Task: estimate the RPBE result for a Si dangling bond (backed by three O) near the interface of SiO2 on Si(001) (model 2) (2.6 Å into the amorphous SiO2 from interface 1, total charge 0, reaction: Si• + HF → Si-F + H) (remark: one path at one site in one model; the released atom ends up bonded, not free; the reactants have a lower arrangement; not checked against measurements).
Answer: forward barrier 0.15 eV

Q: What does RPBE give for Ge_DB (three Ge neighbors) in the vicinity of the interface between N-containing GeO2 and Ge(001) (0.9 Å into the Ge from interface 2, total charge 0, reaction: Ge• + H2 → Ge-H + H) (remark: one path at one site in one model; the released atom ends up bonded, not free; not checked against measurements)?
A: The forward barrier is 1.86 eV, the reverse barrier is 0.87 eV and the reaction energy (final less initial state) is 0.99 eV.

Task: estimate the RPBE result for an N dangling bond (backed by two Si) near the interface of Si3N4 on the polar faces of GaN (2.7 Å into the amorphous Si3N4 from interface 1, the Ga face, (0001), of GaN against Si3N4, total charge 0, reaction: N• + H2 → N-H + H) (remark: one path at one site in one model; the released atom ends up bonded, not free; not checked against measurements).
Answer: forward barrier 0.24 eV, reverse barrier 1.65 eV and reaction energy (final less initial state) -1.42 eV

Task: estimate the RPBE result for Si dangling bond back-bonded to two N and one O near the Si2N2O/Si(001) interface (3.4 Å into the amorphous Si2N2O from interface 2, total charge 0, reaction: Si-F + H2O → Si-OH + HF) (remark: one path at one site in one model; no saddle lies above both ends; not checked against measurements).
Answer: forward barrier 1.53 eV

Task: estimate the RPBE result for an O vacancy near the interface of SiO2 on the polar faces of 4H-SiC (3.1 Å into the amorphous SiO2 from interface 1, the Si face, (0001), of 4H-SiC against SiO2, total charge 0, reaction: Si-Si + H2O → Si-OH + H-Si) (remark: one path at one site in one model; a route with other bond changes is lower; more than one step, with one saddle converged; not checked against measurements).
Answer: forward barrier 3.15 eV and reverse barrier 3.75 eV

Q: What does HISS give for an O vacancy in the near-interface region of crystalline monoclinic HfO2(001) on amorphous SiO2 (6.0 Å into the amorphous SiO2 from interface 1, total charge 0, reaction: Si-Si + a free H atom → Si• + H-Si, or a bridge of H) (remark: one path at one site in one model; not checked against measurements)?
A: The forward barrier is 0.08 eV, the reverse barrier is 0.65 eV and the reaction energy (final less initial state) is -0.57 eV.

Q: What does HSE06 hybrid DFT give for a Si dangling bond (backed by three Si) near the interface of HfO2/SiO2 on Si(001) (0.6 Å into the Si from interface 4, the lower (001) face of Si against SiO2, total charge 0, reaction: Si• + HF → Si-F + H) (remark: one path at one site in one model; the released atom ends up bonded, not free; the reactants have a lower arrangement; not checked against measurements)?
A: The forward barrier is 1.37 eV and the reaction energy (final less initial state) is 0.06 eV.

Task: estimate the HSE06 hybrid DFT result for V_O near the a-La2O3/a-SiO2 interface (1.8 Å into the amorphous La2O3 from interface 1, total charge 0, reaction: the O vacancy + H2 → 2 H on its cations) (remark: one path at one site in one model; a lower spin state wasn't relaxed; not checked against measurements).
Answer: forward barrier 0.25 eV

Task: estimate the r2SCAN meta-GGA result for a regular Ga-O bond near the interface of amorphous SiO2 on β-Ga2O3(-201) (0.0 Å into the β-Ga2O3 from interface 1, total charge 0, reaction: Ga-O + H2 → Ga-H + H-O) (remark: one path at one site in one model; the bonds that change differ from those named; not checked against measurements).
Answer: forward barrier 0.05 eV, reverse barrier 0.98 eV and reaction energy (final less initial state) -0.93 eV

Task: estimate the RPBE result for an As dangling-bond defect (two As–Ga back bonds, one As–Al) in the interfacial region of Al2O3 on As-terminated GaAs(001) (1.0 Å into the GaAs from interface 2, the lower As-terminated (001) face of GaAs against Al2O3, total charge 0, reaction: As• + H2O → As-OH + H) (remark: one path at one site in one model; the released atom ends up bonded, not free; an end point may not be fully relaxed; more than one step, with one saddle converged; the path dips below its start; the reactants have a lower arrangement; not checked against measurements).
Answer: forward barrier 1.13 eV

Q: What does HSE06 hybrid DFT give for V_O near the a-Al2O3/a-InGaZn4O7 interface (1.3 Å into the amorphous Al2O3 from interface 2, total charge +1, reaction: H in the O vacancy → the vacancy + H on a nearby anion) (remark: one path at one site in one model; not checked against measurements)?
A: The forward barrier is 1.80 eV.

Task: estimate the r2SCAN meta-GGA result for Si DB with Si_2O backbonding near the Al2O3/Si(001) interface (0.6 Å into the Si from interface 1, the upper (001) face of Si against Al2O3, total charge 0, reaction: Si• + HF → Si-F + H) (remark: one path at one site in one model; a route with other bond changes is lower; the released atom ends up bonded, not free; not checked against measurements).
Answer: forward barrier 1.54 eV and reverse barrier 1.79 eV